Simulation summary

indium oxide (In₂O₃) (#62), electron carriers by r2SCAN + SOC (remark: The undoped crystal's own electrons and holes change the coefficient by 10 μV/K or more up to 10¹⁸ per cm³ at 900 K, and the second set's often at heavier doping and lower temperature too. Those values hang on the gap, and on giving electrons and holes the same relaxation time. r2SCAN usually makes a gap too narrow. HSE06 gives these bands a gap of 1.68 eV) -> thermoelectric power at 900 K and a carrier density of 1e+18 cm⁻³ -376 μV/K, thermoelectric power at 900 K and a carrier density of 1e+19 cm⁻³ -208 μV/K, thermoelectric power at 900 K and a carrier density of 1e+20 cm⁻³ -73 μV/K
BaYCuSeS₂ (#63), holes by HSE06 + SOC -> thermoelectric power at 900 K and a carrier density of 1e+18 cm⁻³ 676 μV/K, thermoelectric power at 900 K and a carrier density of 1e+19 cm⁻³ 478 μV/K, thermoelectric power at 900 K and a carrier density of 1e+20 cm⁻³ 288 μV/K, thermoelectric power at 900 K and a carrier density of 1e+21 cm⁻³ 122 μV/K
lanthanum orthoantimonate (LaSbO₄) (#14), electron carriers by HSE06 + SOC -> thermoelectric power at 900 K and a carrier density of 1e+18 cm⁻³ -551 μV/K, thermoelectric power at 900 K and a carrier density of 1e+19 cm⁻³ -354 μV/K, thermoelectric power at 900 K and a carrier density of 1e+20 cm⁻³ -169 μV/K
barium magnesium fluoride (BaMgF₄) (#36), electron carriers by r2SCAN + SOC -> thermoelectric power at 900 K and a carrier density of 1e+18 cm⁻³ -558 μV/K, thermoelectric power at 900 K and a carrier density of 1e+19 cm⁻³ -361 μV/K, thermoelectric power at 900 K and a carrier density of 1e+20 cm⁻³ -175 μV/K
AgZn2GaSe4 (I-42m), holes by HSE06 + SOC -> thermoelectric power at 900 K and a carrier density of 1e+18 cm⁻³ 695 μV/K, thermoelectric power at 900 K and a carrier density of 1e+19 cm⁻³ 497 μV/K, thermoelectric power at 900 K and a carrier density of 1e+20 cm⁻³ 305 μV/K, thermoelectric power at 900 K and a carrier density of 1e+21 cm⁻³ 143 μV/K
BiAlO₃ (#160), electron carriers by r2SCAN + SOC -> thermoelectric power at 900 K and a carrier density of 1e+18 cm⁻³ -616 μV/K, thermoelectric power at 900 K and a carrier density of 1e+19 cm⁻³ -418 μV/K, thermoelectric power at 900 K and a carrier density of 1e+20 cm⁻³ -226 μV/K, thermoelectric power at 900 K and a carrier density of 1e+21 cm⁻³ -79 μV/K
InGa7N8 (Cm), holes by r2SCAN + SOC -> thermoelectric power at 900 K and a carrier density of 1e+18 cm⁻³ 773 μV/K, thermoelectric power at 900 K and a carrier density of 1e+19 cm⁻³ 575 μV/K, thermoelectric power at 900 K and a carrier density of 1e+20 cm⁻³ 378 μV/K, thermoelectric power at 900 K and a carrier density of 1e+21 cm⁻³ 190 μV/K
Li₂CaTa₂O₇ (#63), holes by r2SCAN + SOC (remark: The holes are so heavy that they may hop rather than move in bands, which the calculation assumes) -> thermoelectric power at 900 K and a carrier density of 1e+18 cm⁻³ 885 μV/K, thermoelectric power at 900 K and a carrier density of 1e+19 cm⁻³ 687 μV/K, thermoelectric power at 900 K and a carrier density of 1e+20 cm⁻³ 489 μV/K, thermoelectric power at 900 K and a carrier density of 1e+21 cm⁻³ 292 μV/K